First-principles data

According to r²SCAN, RuScP (Pnma) has a Drude plasma frequency of 2.30 eV, a root-mean-square Fermi velocity of 3.01 ×10⁵ m/s, a resistivity–mean free path product (ρλ) of 28.6 ×10⁻¹⁶ Ω m², a min. plasma freq. of 2.04 eV, a largest principal value of ω_p of 2.59 eV and a best-axis ρλ of 23.1 ×10⁻¹⁶ Ω m².
At the r²SCAN level, HfCoNaS3 (P2_1/m) shows an average volume per atom of 19.6 A^3/atom.
According to r²SCAN, Sr2Nb2O7 (Cmcm) has a Bader partial charge averaged over Sr sites of 1.66 e, a Bader partial charge averaged over Nb sites of 2.86 e and a Bader partial charge averaged over O sites of -1.29 e.
According to r²SCAN+rVV10, NaGeAsSe3 (P2_1/m) has a d_NN(Ge–Se) of 2.51 angstrom, a d_NN(As–Se) of 2.68 angstrom and a d_NN(Na–Se) of 2.92 angstrom.
According to r²SCAN+U+rVV10, MnHCl4 (C2/c) has a highest spin moment in any atom-centred sphere of 3.74 μB.
At the r²SCAN+rVV10 level, YLaTe3 (Cmcm) shows a Te 5p orbital occupancy per atom of 4.6 and a tellurium 5p band centre (filled states only, valence band top at zero) of -2.37 eV.
According to r²SCAN+U, SrNiO3 (Pm-3m) has a second-order elastic constant C11 of 253 GPa, a second-order elastic constant C12 of 81.6 GPa and a second-order elastic constant C44 of 59.4 GPa.
According to HSE06, CeTeI (Pmmn) has a calculated smallest valence-to-conduction band separation at the same k-point of 2.61 eV.
At the r²SCAN+rVV10 level, La6P3TeS2 (C2/m) shows a DOS at the Fermi level (SOC included) of 0.39 per eV per atom.
According to r²SCAN, AlZnIr2Y2 (Ibam) has an imaginary part of the dielectric constant due to interband transitions at 0.5 eV of 49, an imaginary part of the dielectric constant due to interband transitions at 0.75 eV of 33, an imaginary part of the dielectric constant due to interband transitions at 1 eV of 32, an imaginary part of the dielectric constant due to interband transitions at 1.25 eV of 31, an imaginary part of the dielectric constant due to interband transitions at 1.5 eV of 30 and an imaginary part of the dielectric constant due to interband transitions at 2 eV of 19.
At the r²SCAN+rVV10 level, La3AsTe2 (Immm) shows a calculated band gap of 0.00 eV.
According to r²SCAN+rVV10 shifted to the HSE06 gap, CdCs2BrCl3 (Immm) has a threshold energy for direct absorption of 1 per micrometer of 4.76 eV, a calculated absorption onset relative to the band gap of 0.71 eV, a threshold energy for direct absorption of 10 per micrometer of 5.08 eV, an absorption coefficient at 589 nm from direct transitions of 0.00 per μm and a theoretical maximum power conversion efficiency of a 0.5 μm thick solar cell from direct absorption of 0.0 %.